DFT results

We ran HSE06@PBE on B_Si in low cristobalite (O₂Si) (12.5% B-doped) and found that its theoretical widest gap near the Fermi level is 6.549 eV, its theoretical gap between filled and empty levels is 0.986 eV, its net spin moment of the cell is 1 μB and its largest spin moment on one atom is 0.141 μB. In the lab, undoped O2Si (amorphous, fused silica) shows a band gap of 8.9 eV. When SnHfSiO6 (space group P2) is calculated with HSE06@PBE, the theoretical band gap is 5.26 eV.